We ran r²SCAN+rVV10 on SiMe3F adsorbed on Si(111), with one H on each top Si atom (molecular adsorption, coverage 0.87 nm⁻²) and found that its surface distortion energy is 0.00 eV, its E_def(adsorbate) is 0.00 eV, its interaction energy of adsorbate and substrate frozen in their adsorbed geometries is -0.25 eV and its E_ads,nl (nonlocal dispersion part of the adsorption energy) is -0.22 eV. When EtSH adsorbed on hydroxylated monoclinic HfO2(-111), with 2.3 terminal OH, 2.3 bridging OH and 2.3 H2O per nm² (coverage 0.76 per nm², intact) is calculated with r²SCAN+rVV10, the surface distortion energy is 0.16 eV, the E_def(adsorbate) is 0.03 eV, the interaction energy of adsorbate and substrate frozen in their adsorbed geometries is -1.16 eV and the E_ads,nl (nonlocal dispersion part of the adsorption energy) is -0.36 eV. When HF on the (101) surface of α-cristobalite SiO2 carrying 4.9 Cl atoms per nm² (molecular adsorption, coverage 0.61 nm⁻²) is calculated with r²SCAN+rVV10, the surface distortion energy is 0.04 eV, the E_def(adsorbate) is 0.00 eV, the interaction energy of adsorbate and substrate frozen in their adsorbed geometries is -0.32 eV, the E_ads,nl (nonlocal dispersion part of the adsorption energy) is -0.10 eV, the adsorption-induced change in zero-point energy is 0.06 eV and the harmonic wavenumber of the highest-frequency adsorbate mode is 3854 cm^-1. When BH3 adsorbed on amorphous Al2O3 with 7.2 OH per nm² (coverage 0.90 per nm², intact) is calculated with r²SCAN+rVV10 (remark: one small patch, and a learned potential made the glass; the surface is metastable, as it has a lower form; a bond of the surface opens), the surface distortion energy is 0.26 eV, the E_def(adsorbate) is 0.79 eV, the interaction energy of adsorbate and substrate frozen in their adsorbed geometries is -2.77 eV, the E_ads,nl (nonlocal dispersion part of the adsorption energy) is -0.17 eV, the adsorption-induced change in zero-point energy is 0.14 eV and the harmonic wavenumber of the highest-frequency adsorbate mode is 2484 cm^-1. We ran r²SCAN+rVV10 on H2Se adsorbed on clean Ge(100)-(2×2), primitive cell, buckled dimers (molecular adsorption, coverage 0.78 nm⁻²) (remark: at best metastable, as a reacted form is lower in r2SCAN+rVV10) and found that its surface distortion energy is 0.11 eV, its E_def(adsorbate) is 0.01 eV, its interaction energy of adsorbate and substrate frozen in their adsorbed geometries is -0.99 eV, its E_ads,nl (nonlocal dispersion part of the adsorption energy) is -0.17 eV, its adsorption-induced change in zero-point energy is 0.06 eV and its harmonic wavenumber of the highest-frequency adsorbate mode is 2243 cm^-1. When H2S on anatase TiO2(101) fluorinated to 5.2 nm⁻² terminal F plus 5.2 nm⁻² bridging F (molecular adsorption, coverage 0.86 nm⁻²) is calculated with r²SCAN+rVV10 (remark: the gap nearly closes, so it's sensitive to the cell and method), the surface distortion energy is 0.01 eV, the E_def(adsorbate) is 0.00 eV, the interaction energy of adsorbate and substrate frozen in their adsorbed geometries is -0.25 eV, the E_ads,nl (nonlocal dispersion part of the adsorption energy) is -0.13 eV, the adsorption-induced change in zero-point energy is 0.04 eV and the harmonic wavenumber of the highest-frequency adsorbate mode is 2711 cm^-1. When GeCl4 on Ir(111) precovered with 0.25 ML O in fcc sites, (2×2) cell (molecular adsorption, coverage 0.98 nm⁻²) is calculated with r²SCAN+rVV10 (remark: at best metastable, as a reacted form is lower in r2SCAN+rVV10), the surface distortion energy is 0.30 eV, the E_def(adsorbate) is 1.59 eV, the interaction energy of adsorbate and substrate frozen in their adsorbed geometries is -2.76 eV, the E_ads,nl (nonlocal dispersion part of the adsorption energy) is -0.64 eV, the adsorption-induced change in zero-point energy is 0.01 eV and the harmonic wavenumber of the highest-frequency adsorbate mode is 429 cm^-1. When 3-hexyne adsorbed on bare Cu(111) (molecular adsorption, coverage 0.67 nm⁻²) is calculated with r²SCAN+rVV10, the surface distortion energy is 0.17 eV, the E_def(adsorbate) is 3.07 eV, the interaction energy of adsorbate and substrate frozen in their adsorbed geometries is -5.21 eV and the E_ads,nl (nonlocal dispersion part of the adsorption energy) is -0.60 eV. We ran r²SCAN+rVV10 on hexafluoroacetylacetone (enol) adsorbed on a free sheet of graphene (molecular adsorption, coverage 0.77 nm⁻²) and found that its surface distortion energy is 0.00 eV, its E_def(adsorbate) is 0.03 eV, its interaction energy of adsorbate and substrate frozen in their adsorbed geometries is -0.66 eV and its E_ads,nl (nonlocal dispersion part of the adsorption energy) is -0.43 eV. We ran r²SCAN+rVV10 on acetone adsorbed on bare Co(0001) (molecular adsorption, coverage 1.19 nm⁻²) and found that its surface distortion energy is 0.16 eV, its E_def(adsorbate) is 1.41 eV, its interaction energy of adsorbate and substrate frozen in their adsorbed geometries is -2.76 eV and its E_ads,nl (nonlocal dispersion part of the adsorption energy) is -0.43 eV. When SiH2Cl2 on the unpassivated (10-10) face of wurtzite ZnO (molecular adsorption, coverage 0.75 nm⁻²) is calculated with r²SCAN+rVV10 (remark: partly dissociated, with a bond stretched by over 18%; a bond of the surface opens), the surface distortion energy is 2.59 eV, the E_def(adsorbate) is 3.85 eV, the interaction energy of adsorbate and substrate frozen in their adsorbed geometries is -9.14 eV, the E_ads,nl (nonlocal dispersion part of the adsorption energy) is -0.33 eV, the adsorption-induced change in zero-point energy is 0.04 eV and the harmonic wavenumber of the highest-frequency adsorbate mode is 2324 cm^-1. We ran r²SCAN+rVV10 on W(NtBu)2(NMe2)2 adsorbed on β-Si3N4(0001) with 6.0 F and 6.0 NH per nm² (molecular adsorption, coverage 0.67 nm⁻²) and found that its surface distortion energy is 0.01 eV, its E_def(adsorbate) is 0.03 eV, its interaction energy of adsorbate and substrate frozen in their adsorbed geometries is -0.79 eV and its E_ads,nl (nonlocal dispersion part of the adsorption energy) is -0.65 eV. When SiH4 on TiN(111) capped by 1 ML F in the N lattice sites of the next layer (molecular adsorption, coverage 1.08 nm⁻²) is calculated with r²SCAN+rVV10 (remark: an idealized termination), the surface distortion energy is 0.00 eV, the E_def(adsorbate) is 0.00 eV, the interaction energy of adsorbate and substrate frozen in their adsorbed geometries is -0.19 eV, the E_ads,nl (nonlocal dispersion part of the adsorption energy) is -0.14 eV, the adsorption-induced change in zero-point energy is 0.03 eV and the harmonic wavenumber of the highest-frequency adsorbate mode is 2237 cm^-1. When MoF6 on 2×1-reconstructed Si0.5Ge0.5(100) with both atoms of each dimer capped by one H (molecular adsorption, coverage 0.82 nm⁻²) is calculated with r²SCAN+rVV10 (remark: the gap nearly closes, so it's sensitive to the cell and method; one random arrangement of the alloy; at best metastable, as a reacted form is lower in r2SCAN+rVV10), the surface distortion energy is 0.02 eV, the E_def(adsorbate) is 0.10 eV, the interaction energy of adsorbate and substrate frozen in their adsorbed geometries is -0.73 eV and the E_ads,nl (nonlocal dispersion part of the adsorption energy) is -0.26 eV. When dicobalt hexacarbonyl tert-butylacetylene adsorbed on bare Mo(110) (molecular adsorption, coverage 0.65 nm⁻²) is calculated with r²SCAN+rVV10 (remark: partly dissociated, with a bond stretched by over 18%), the surface distortion energy is 1.69 eV, the E_def(adsorbate) is 10.64 eV, the interaction energy of adsorbate and substrate frozen in their adsorbed geometries is -21.55 eV and the E_ads,nl (nonlocal dispersion part of the adsorption energy) is -1.61 eV. We ran r²SCAN+rVV10 on SiH4 adsorbed on bare hexagonal La2O3(0001) (coverage 0.83 per nm², intact) and found that its surface distortion energy is 0.21 eV, its E_def(adsorbate) is 0.86 eV, its interaction energy of adsorbate and substrate frozen in their adsorbed geometries is -1.64 eV, its E_ads,nl (nonlocal dispersion part of the adsorption energy) is -0.21 eV, its adsorption-induced change in zero-point energy is 0.06 eV and its harmonic wavenumber of the highest-frequency adsorbate mode is 2023 cm^-1.